Formula	Space group	Theory	Volume [Å³ per atom]
Co4 Fe3 Sn2	P-3m1	DFT (PBEsol)	13